sodalite-type Mg4P6N12S
functional: derived from first-order quasi-harmonic phonons in HSE06 (with r2SCAN's k-mesh correction)
relaxation strength for thermoelastic damping at 300 K from HSE06: 1.44 parts per thousand

Zn2SiO4 (space group R-3)
functional: derived from first-order quasi-harmonic phonons in HSE06 (with r2SCAN's k-mesh correction)
relaxation strength for thermoelastic damping at 300 K from HSE06: 0.25 parts per thousand